| Crystal | Space group | System | Theory | Volume [Å³ per atom] |
|---|---|---|---|---|
| CsRbCu2SSe | Cm | 2 + 2 superlattice | PET-MAD-S 1.6 (machine-learned potential) | 33 |
| MnCr | P4/nmm | 4 + 4 superlattice | MEAM (force field) | 12 |